Calculated properties

crystal  space group  case  method  result
CrPd3  No. 139  at 5 GPa  DFT (r2SCAN)  lattice constant a 3.884 angstrom; lattice constant c 15.31 angstrom; calculated density 10.68 g/cm³; mean NN distance 2.720 angstrom; shortest Cr nearest-neighbour distance 2.721 angstrom; distance from chromium to the furthest atom in its first coordination sphere 2.747 angstrom
WCo2Pt  No. 139  at 5 GPa  DFT-PBEsol  lattice constant a 4.230 angstrom; lattice constant c 5.570 angstrom; calculated density 16.55 g/cm³; mean NN distance 2.532 angstrom; average nearest-neighbor distance at the 14-coordinate W site 2.700 angstrom